Computed values

Crystal	Space group	Method	Minimum Ti–N interatomic distance [angstrom]	Minimum Hf–N interatomic distance [angstrom]	Minimum Hf–Ta interatomic distance [angstrom]
Hf2TiTaN	P4/mmm	r2SCAN meta-GGA	2.05	2.24	3.04